F6 Fe1 Fr1 (R-3, no. 148) was studied in HISS, where its elastic constant C44 equals 2.94 GPa, its largest spin moment on one atom equals 2.671 μB, its Poisson's ratio (Hill average) equals 0.197, its longitudinal speed of sound in a polycrystal equals 1.703 km/s, its transverse speed of sound in a polycrystal equals 1.046 km/s and its elastic Debye temperature equals 129.1 K.
Within DFT (PBEsol), As1 Ga5 N2 P2 (Imm2, no. 44) is found to have a transverse speed of sound in a polycrystal of 3.403 km/s and an elastic Debye temperature of 442.2 K.
Within hybrid DFT (HSE06), Cd2 N2 Zr1 (P-3m1, no. 164) is found to have a volume of 14.8 Å³ per atom.
Within PET-MAD-S 1.6 (machine-learned potential), As1 Ba1 H1 Mg1 (P4/nmm, no. 129) (remark: without LO-TO splitting) is found to have a highest zone-center phonon frequency of 825 cm⁻¹.